DFT results

## Li2GeWO6 (space group R-3), +1.2% biaxial strain parallel to (10-10)
GGA-PBE results
strain energy Es: 2.684 meV/atom
mean in-plane stress (negative in compression): 4.123 GPa

## 1T-SnSe2 (space group P-3m1), uniaxial [0001] strain of -1.5%
PBE+D3(BJ) results
strain energy Es: 0.539 meV/atom
longitudinal stress in uniaxial tension (+) or compression (−): -0.418 GPa

## ordered Si0.5Ge0.5 (space group P3m1), -1.5% biaxial strain parallel to (11-20)
GFN1-xTB (tight binding) results
strain energy Es: 4.959 meV/atom
mean in-plane stress (negative in compression): -2.292 GPa

## Ta2W3CN4 (space group P-6m2), +1% biaxial strain in the (11-20) plane
PET-OMat-S (machine-learned potential) results
strain energy Es: 4.304 meV/atom
mean in-plane stress (negative in compression): 6.404 GPa

## TiVCo2Si2 (space group P2_1/m), -2% biaxial strain parallel to (001)
MACE-MPA-0 (machine-learned potential) results
strain energy Es: 8.855 meV/atom
mean in-plane stress (negative in compression): -5.686 GPa

## Mn2Co3Ni3 (space group Pmm2), +4.5% shear, axes [100] and [001]
MEAM (force field) results
strain energy Es: 6.268 meV/atom
τ_shear: 3.972 GPa

## rock-salt GeSe (space group Fm-3m), +3% biaxial strain in the (001) plane, other dimensions held
AM05 results
strain energy Es: 20.27 meV/atom
mean in-plane stress (negative in compression): 4.662 GPa

## Li4CaN2 (space group I4_1/amd), +2.4% equibiaxial strain in (001), other strain components zero
PBE+D3(BJ) results
strain energy Es: 7.332 meV/atom
mean in-plane stress (negative in compression): 3.697 GPa

## TaV2MoCN3 (space group P3m1), +1.2% biaxial strain in the (0001) plane
GGA-PBEsol results
remark: doubtful: it includes the strain energy of another functional's geometry
strain energy Es: 13.81 meV/atom

## Sn4GeS5Se5 (space group P3m1), uniaxial [11-20] strain of -1%
PBE+D3(BJ) results
strain energy Es: 0.741 meV/atom
longitudinal stress in uniaxial tension (+) or compression (−): -0.978 GPa

## alpha-MoO3, +2% strain along the [100] axis, no transverse cell relaxation
rev-vdW-DF2 results
strain energy Es: 0.025 meV/atom
longitudinal stress in uniaxial tension (+) or compression (−): 0.513 GPa

## C (space group Fd-3m), +4.5% uniaxial strain along [001], other dimensions held
r2SCAN meta-GGA results
strain energy Es: 37.54 meV/atom
longitudinal stress in uniaxial tension (+) or compression (−): 46.96 GPa

## Hf3Se5Te, 2D slab, -2.4% in-plane biaxial strain
GGA-PBE results
strain energy Es: 12.03 meV/atom
avg. in-plane σ2D (tension > 0): -1.872 N/m

## MoSSe (space group P-3m1), +4.5% strain along the [0001] axis, no transverse cell relaxation
PBE+D3(BJ) results
strain energy Es: 5.217 meV/atom
longitudinal stress in uniaxial tension (+) or compression (−): 1.926 GPa

## TiGeSiO6 (space group P2), -3.6% uniaxial strain along [001], other dimensions held
MACE-MPA-0 (machine-learned potential) results
strain energy Es: 8.916 meV/atom
longitudinal stress in uniaxial tension (+) or compression (−): -4.688 GPa

## Cu2CdSnO4 (space group P-3m1), -1% uniaxial strain along [1-100]
SevenNet-l3i5 (machine-learned potential) results
strain energy Es: 0.377 meV/atom
longitudinal stress in uniaxial tension (+) or compression (−): -0.794 GPa

## anti-CdCl2-type Cs2O, +1.2% biaxial strain parallel to (0001)
r2SCAN meta-GGA results
strain energy Es: 0.769 meV/atom
mean in-plane stress (negative in compression): 0.297 GPa

## Li2SnN2 (space group P-3m1), +1% uniaxial strain along [0001]
TPSS results
strain energy Es: 0.490 meV/atom
longitudinal stress in uniaxial tension (+) or compression (−): 1.570 GPa

## Ni2Al (space group P-3m1), +2% biaxial strain parallel to (11-20)
MEAM (force field) results
remark: doubtful: this method may have relaxed the cell to another structure than the given one
strain energy Es: 7.208 meV/atom
mean in-plane stress (negative in compression): 4.185 GPa

## Sr2HfTiO6 (space group Pmm2), +2% strain along the [010] axis, no transverse cell relaxation
SevenNet-l3i5+D3(BJ) (machine-learned potential) results
strain energy Es: 4.839 meV/atom
longitudinal stress in uniaxial tension (+) or compression (−): 5.757 GPa

## PbSiGe6 (space group Amm2), uniaxial [010] strain of -0.8%
GGA-PBEsol results
strain energy Es: 0.420 meV/atom
longitudinal stress in uniaxial tension (+) or compression (−): -0.758 GPa

## ordered MnS0.5Se0.5 (space group P-6m2), uniaxial [1-100] strain of +1%
SevenNet-l3i5 (machine-learned potential) results
remark: doubtful: it relaxed to a cell whose proportions differ from the given one's by over 8%
strain energy Es: 0.547 meV/atom
longitudinal stress in uniaxial tension (+) or compression (−): 0.973 GPa

## ZrS2 (space group P2_1/c), +2.4% biaxial strain parallel to (001)
MACE-MPA-0+D3(BJ) (machine-learned potential) results
strain energy Es: 10.58 meV/atom
mean in-plane stress (negative in compression): 3.588 GPa

## TiVCN (space group P4/mmm), +1% uniaxial strain along [001]
GGA-PBEsol results
remark: doubtful
strain energy Es: 1.972 meV/atom